Crystal, Space group, Case, Method, Result
monoclinic LaTaO4, "P2_1/c, No. 14", p-type carriers, HSE06 + spin-orbit coupling, maximum power factor per unit relaxation time (PF/τ) at 300 K 13 ×10¹⁰ W/(m K² s); maximum power factor per unit relaxation time (PF/τ) at 600 K 20 ×10¹⁰ W/(m K² s); maximum power factor per unit relaxation time (PF/τ) at 900 K 21 ×10¹⁰ W/(m K² s)
HfP2S6, "Fdd2, No. 43", -, r²SCAN+rVV10, volume per atom 26 Å³ per atom